We ran PBEsol on cubic Be3CdS4 (P-43m, no. 215) and found that its volume is 16.6 A^3/atom.

We ran PBEsol on a Bi atom occupying an As lattice site in triclinic Cu3As2O8 (P-1, no. 2) (1 out of 4) (remark: not the ground state; doubtful: the moment doesn't fit the electron count, so bands are partly filled on this k-mesh) and found that its average DOS within approximately ±0.4 eV of the Fermi level is 0.279 states/eV per atom, its spin polarization near EF is 8.59 %, its M_tot per cell is 3.713 μ_B and its maximum local spin moment is 0.550 μ_B.

We ran r2SCAN+D3(BJ) on an α-UO3(10-10) slab (P-3m1, no. 164) (16.3 Å thick layer) and found that its surface energy is 0.89 J m-2.

When a tetragonal Pt2Ni(100) slab (I4/mmm, no. 139) (5.4 Å thick layer) is calculated with PBEsol, the surface energy is 2.22 J m-2.

We ran HSE03 on hexagonal PdPtGe (P6_3mc, no. 186) and found that its computed band gap Eg is 0.00 eV.

We ran HSE06 on a rhombohedral Mg4CdTe5(11-20) slab (R3m, no. 160) (6.8 Å thick layer) and found that its ionisation energy is 6.09 eV.

We ran r²SCAN on a neutral Nb-site vacancy in tetragonal AlHfNbO6 (P4_2nm, no. 102) (36-site supercell) (remark: doubtful) and found that its computed widest gap in the density of states around EF is 1.694 eV.

When tetragonal Rh2PdZn3 (P4/mmm, no. 123) is calculated with r²SCAN, the a-axis lattice constant is 3.002 Å and the c-axis lattice parameter is 8.976 Å.